Compound	Space group	Method	Remark	Result
Hf3Co2Pd	P4/mmm	r²SCAN	metallic, and in good metals electrons carry most of the heat	K/μ 2.47; longitudinal sound velocity v_L 4.31 km/s; transverse sound velocity 2.21 km/s; v_m 2.48 km/s; Θ_D 289 K; κ_min 0.75 W/(m·K)
Pd₄Cu₃	#166	r²SCAN	-	formation energy per atom -0.01 eV per atom
Sr₂MnO₃Br	#129	r2SCAN+U+rVV10	-	3d-projected electron count per Mn site in the occupied bands 5.0; mean energy of the filled manganese 3d states measured from the Fermi level -3.99 eV; 2p-projected electron count per O site in the occupied bands 5.2; mean energy of the filled oxygen 2p states measured from the Fermi level -3.07 eV; 4p-projected electron count per Br site in the occupied bands 5.7; mean energy of the filled bromine 4p states measured from the Fermi level -3.11 eV
Co3Ir2Pt2	C2/m	r²SCAN	-	density of states at the Fermi level with spin-orbit coupling 0.90 per eV per atom; cohesive energy including spin-orbit coupling 5.29 eV per atom
Nb2CoIr5	Amm2	r²SCAN	-	ω_p 3.60 eV; root-mean-square Fermi velocity 4.22 ×10⁵ m/s; product of electrical resistivity ρ and carrier mean free path λ 17.8 ×10⁻¹⁶ Ω m²; minimum plasma frequency 3.11 eV; Drude plasma energy (maximum over directions) 3.92 eV; ρ_0λ along the best axis 14.7 ×10⁻¹⁶ Ω m²
Sr₂Pd₄GaSi₃	#115	r²SCAN	-	4d-projected electron count per Pd site in the occupied bands 9.3; mean energy of the filled palladium 4d states measured from the Fermi level -3.77 eV; 4s-projected electron count per Ga site in the occupied bands 1.3; mean energy of the filled gallium 4s states measured from the Fermi level -6.42 eV; 4p-projected electron count per Ga site in the occupied bands 2.2; mean energy of the filled gallium 4p states measured from the Fermi level -2.99 eV
AgZn₂	#12	r²SCAN	-	wavelength of the reflectance dip 540 nm; reflectance at the local minimum of the reflection spectrum 63 %
Au5Sn2Ge2	C2/m	r²SCAN	-	real part of the dielectric function at 633 nm -9.7; imaginary permittivity ε″ at 633 nm 25
FrNa4Hg3F12	Im-3	HSE06	-	largest sphere-integrated Hg moment magnitude 0.11 μ_B
LiNbBr₆	#148	r2SCAN+rVV10 shifted to the HSE06 gap	-	RI at 589 nm (polarization ⊥ c) 3.05; n (E ∥ c, λ = 589 nm) 3.25
BiTcO₄F	#12	r²SCAN	-	zz component of the Bi electric-field-gradient tensor in its principal axis system 4.73 ×10²¹ V/m²; EFG asymmetry parameter η at the Bi site 0.74; absolute value of eQV_zz/h at the bismuth nucleus 48.3 MHz; maximum bismuth nuclear quadrupole resonance (NQR) frequency 7.68 MHz; zz component of the Tc electric-field-gradient tensor in its principal axis system -13.1 ×10²¹ V/m²; EFG asymmetry parameter η at the Tc site 0.54
Mg₅MnRh₆	#65	r²SCAN	-	11 component of the elastic stiffness tensor in Voigt notation 241 GPa; 12 component of the elastic stiffness tensor in Voigt notation 66.5 GPa; 13 component of the elastic stiffness tensor in Voigt notation 97.5 GPa; 22 component of the elastic stiffness tensor in Voigt notation 241 GPa; 23 component of the elastic stiffness tensor in Voigt notation 97.9 GPa; 33 component of the elastic stiffness tensor in Voigt notation 208 GPa
Na₄PdP₂S₈	#2	r²SCAN	-	average Bader charge of Na 0.88 e; average Bader charge of Pd 0.33 e; average Bader charge of P 1.58 e; average Bader charge of S -0.88 e
RbHfTiN₃	#63	r²SCAN	-	effective electron mass in the a direction 0.24 m_0; effective mass of electrons along the crystallographic c axis 0.24 m_0; electron effective mass along b 16 m_0
Cd4Te3Se	P-43m	r2SCAN+rVV10	-	energy spacing of the two uppermost valence bands 0.00 eV
Ag2AlCr2S6	C2/m	r²SCAN	-	ω_p 0.25 eV; root-mean-square Fermi velocity 1.03 ×10⁵ m/s; product of electrical resistivity ρ and carrier mean free path λ 938 ×10⁻¹⁶ Ω m²; minimum plasma frequency 0.12 eV; Drude plasma energy (maximum over directions) 0.35 eV; ρ_0λ along the best axis 525 ×10⁻¹⁶ Ω m²